First-principles data

In3Al2GaN6 (C2/m) by PBEsol (remark: doubtful: it includes the strain energy of another functional's geometry) → ΔH_mix relative to InAlN2 (R-3m) and InGaN2 (R-3m) 3.913 meV atom⁻¹